DFT results

## AlPO4 (Cmcm, no. 63)
r²SCAN shifted to the HSE06 gap results
direct absorption onset at α = 1 μm⁻¹: 8.50 eV
calculated absorption onset energy minus bandgap: 1.25 eV
direct absorption onset at α = 10 μm⁻¹: 9.36 eV
optical absorption coefficient for vertical transitions at a wavelength of 589 nm: 0.00 per μm
photovoltaic efficiency limit of a 0.5 μm film from direct optical transitions: 0.0 %

## TaFe3 (Fm-3m)
r²SCAN results
DOS at E_F with SOC: 0.59 per eV per atom
atomisation energy per atom including spin-orbit effects: 5.35 eV per atom

## Th2B2C3 (Pnnm)
r²SCAN results
interband imaginary permittivity ε″ at 3 eV: 8.0
interband imaginary permittivity ε″ at 5 eV: 8.7

## Sr2Mg3Zn4Al (P-4m2)
r²SCAN results
interband imaginary permittivity ε″ at 0.5 eV: 85
interband imaginary permittivity ε″ at 0.75 eV: 46
interband imaginary permittivity ε″ at 1 eV: 29
interband imaginary permittivity ε″ at 1.25 eV: 21
interband imaginary permittivity ε″ at 1.5 eV: 17
interband imaginary permittivity ε″ at 2 eV: 12